Computed values

CoCp(CO)2 adsorbed on Si(100)-(2×1), with one H on each dimer atom (coverage 0.85 per nm², intact) was studied in r2SCAN+rVV10, where its shortest adsorbate-surface C(ads)···H(surf) contact (non-bonded) equals 2.73 Å and its largest-magnitude change in Co-C bond length on adsorption (signed) equals 0.014 Å.